With HSE06+D3, we obtain for PtSe2 (R-3m) an electronic part of the relative permittivity (εel) of 11.94, a min. optical phonon freq. (Γ point) of 192 cm^-1 and a frequency of the highest optical mode at the Γ point (LO–TO splitting included) of 245 cm^-1.

Calculations on Sn(BF₄)₂ (C2) with HSE06+D3 yield a total magnetic moment per atom of 0.00 μB per atom.